PBEsol+DMFT predicts that a Ge substitutional on Al (Ge_Al) in Nb₆PtAl (Pm-3, no. 200) (1/4 substitution) has a largest local d moment surviving at long times in the paramagnet of 0.179 μ_B and a largest unscreened (instantaneous) d-shell local moment of 1.744 μ_B.

PBEsol+DMFT predicts that PdAuO₂ (P6₃/mmc, no. 194) has a largest local d moment surviving at long times in the paramagnet of 0.666 μ_B and a largest unscreened (instantaneous) d-shell local moment of 1.299 μ_B.

PBEsol+DMFT gives a neutral vacant W site (Va_W) in WRu₃Ge₄ (R3, no. 146) (simulation box of 32 atoms) a largest local d moment surviving at long times in the paramagnet of 0.118 μ_B and a largest unscreened (instantaneous) d-shell local moment of 1.497 μ_B.

PBEsol+DMFT predicts that a neutral W antisite on the Co site (W_Co) in monoclinic double perovskite Sr₂CoWO₆ (simulation box of 40 atoms) has a largest local d moment surviving at long times in the paramagnet of 2.820 μ_B and a largest unscreened (instantaneous) d-shell local moment of 2.863 μ_B.

PBEsol+DMFT gives VOs (Pm-3m, no. 221) a largest local d moment surviving at long times in the paramagnet of 0.301 μ_B, a largest unscreened (instantaneous) d-shell local moment of 1.810 μ_B and a mass enhancement factor of 1.256.

PBEsol+DMFT gives the (101) surface of Fe₂Ge (I4/mmm, no. 139) (11.3 Å slab) a largest local d moment surviving at long times in the paramagnet of 2.452 μ_B and a largest unscreened (instantaneous) d-shell local moment of 2.668 μ_B.

PBEsol+DMFT predicts that the (11-20) surface of PdNi₃ (R-3m, no. 166) (3.9 Å slab) has a largest local d moment surviving at long times in the paramagnet of 0.750 μ_B, a largest unscreened (instantaneous) d-shell local moment of 1.043 μ_B and a mass enhancement factor of 4.328.

PBEsol+DMFT gives LiSr₂RuO₆ (P2₁/c, no. 14) a largest local d moment surviving at long times in the paramagnet of 0.462 μ_B and a largest unscreened (instantaneous) d-shell local moment of 1.747 μ_B.

PBEsol+DMFT gives FeCoPt₃Ni₄ (Cm, no. 8) a largest local d moment surviving at long times in the paramagnet of 2.655 μ_B and a largest unscreened (instantaneous) d-shell local moment of 2.864 μ_B.

PBEsol+DMFT predicts that the (11-20) surface of CoCu (R-3m, no. 166) (3.7 Å slab) has a largest local d moment surviving at long times in the paramagnet of 1.442 μ_B, a largest unscreened (instantaneous) d-shell local moment of 1.809 μ_B and a mass enhancement factor of 3.976.

PBEsol+DMFT predicts that a (10-11) slab of Fe₃Ga₂ (~8 Å thick) has a largest local d moment surviving at long times in the paramagnet of 2.078 μ_B and a largest unscreened (instantaneous) d-shell local moment of 2.470 μ_B.

PBEsol+DMFT gives Sc₂HfFe₉ (R-3m, no. 166) a largest local d moment surviving at long times in the paramagnet of 1.037 μ_B and a largest unscreened (instantaneous) d-shell local moment of 2.012 μ_B.

PBEsol+DMFT predicts that CoCuAl₄ (P3m1, no. 156) has a largest local d moment surviving at long times in the paramagnet of 0.343 μ_B and a largest unscreened (instantaneous) d-shell local moment of 1.377 μ_B.

PBEsol+DMFT predicts that Pd₂PtNiS₈ (C2/m, no. 12) has a largest local d moment surviving at long times in the paramagnet of 0.037 μ_B and a largest unscreened (instantaneous) d-shell local moment of 1.106 μ_B.

PBEsol+DMFT predicts that the (110) surface of Ti₂NbCN₂ (I4mm, no. 107) (4.3 Å slab) has a largest local d moment surviving at long times in the paramagnet of 0.084 μ_B, a largest unscreened (instantaneous) d-shell local moment of 1.607 μ_B and a mass enhancement factor of 1.131.

PBEsol+DMFT predicts that the (010) surface of Fe₂Nb₂O₇ (C2/m, no. 12) (4.0 Å slab) has a largest local d moment surviving at long times in the paramagnet of 3.825 μ_B and a largest unscreened (instantaneous) d-shell local moment of 3.853 μ_B.